Computed values

La7CoN2 (space group No. 164) by r2SCAN → crystal density 6.15 g/cm3, decomposition energy (negative if stable) 36 meV/atom, atomisation energy per atom 4.79 eV per atom, DOS at E_F 0.54 per eV per atom
K2PtAs2 (space group No. 65) by r2SCAN+rVV10 → largest atom-resolved magnetic moment 0.06 μB, saturation magnetisation μ_0M_s 0.03 T, unsigned degree of spin polarisation at E_F 2 %
Cs2AgMnS4 (space group No. 82) by PBE → crystal density 3.80 g/cm3, decomposition energy (negative if stable) 64 meV/atom, atomisation energy per atom 3.23 eV per atom
Cs2V2HF5 (space group No. 38) by r2SCAN+U → largest atom-resolved magnetic moment 1.98 μB, saturation magnetisation μ_0M_s 0.00 T, energy of the lowest non-ferromagnetic order relative to the ferromagnetic state -156 meV per magnetic atom
lithium hexafluorosilicate (space group No. 136) by PBE → crystal density 2.85 g/cm3, decomposition energy (negative if stable) 7 meV/atom, atomisation energy per atom 4.75 eV per atom; vs experiment: Li2SiF6 (hexagonal, P321): density = 2.8 g/cm³
Na2CuFe3O8 (space group C2/m) by r2SCAN → crystal density 4.09 g/cm3, atomisation energy per atom 4.48 eV per atom
KNaLaTaO5 (space group P4/nmm) by r2SCANh → volume 15.4 Å³/atom
Cs2PdBr5 (space group No. 107) by HSEsol → heat of formation -1.20 eV per atom
LiRhIrGa4 (space group No. 123) by r2SCAN → volume 15.0 Å³/atom
La3Ni (space group Pnma) by r2SCAN → heat of formation -0.17 eV per atom; vs experiment: formation enthalpy = -52.1 kJ/mol, or -0.135 eV/atom
NaRhF6 (space group No. 148) by r2SCAN → crystal density 3.52 g/cm3, decomposition energy (negative if stable) -40 meV/atom, atomisation energy per atom 3.47 eV per atom
ThCo2Si2 (space group No. 139) by r2SCAN → volume 15.6 Å³/atom